ordered Cs0.5Li0.5Ge (space group Fd-3m) by hybrid DFT (HSE06) -> theoretical band-gap energy 0.97 eV